formula	case	functional	remark	result
interstitial O near the interfaces of Hf<sub>0.5</sub>Zr<sub>0.5</sub>O<sub>2</sub> over SiO<sub>2</sub> on Si(001)	0.1 Å into the Si from interface 4, the lower (001) face of Si against SiO2, bonded to 2 Si at charge 0, bonded to 2 Si at charge -2, Fermi level at the VBM of Si, against O2 molecules	HSE06	one site in one model; the defect moves or rebonds away from this site; not converged with the cell's size; not checked against measurements	E^f (q = -1) -2.03 eV
Sb-doped In<sub>2</sub>O<sub>3</sub> (Ia-3, 4.8×10²⁰ cm⁻³, 1.56% of In sites substituted)	periodic supercell, dopant charge state q = 0, site next to 6 O, undoped r2SCAN cell parameters, SOC not included	TASK on r²SCAN geometries	the same calculation in HSE06 missed its lab check; the Fermi level is uncertain	E<sub>F</sub> − E<sub>VBM</sub> 3.611 eV; absorption-edge blueshift 0.963 eV